potassium monoxide (K₂O) (space group No. 147)
functional: SevenNet-0 (machine-learned potential)
enthalpy of formation: -0.99 eV per atom
experiment: K2O (Fm-3m): formation enthalpy -361.5 kJ/mol (298 K)

GeSi₅ (space group No. 44)
functional: LDA
remark: doubtful: it includes the strain energy of another functional's geometry
enthalpy of formation: 0.01 eV per atom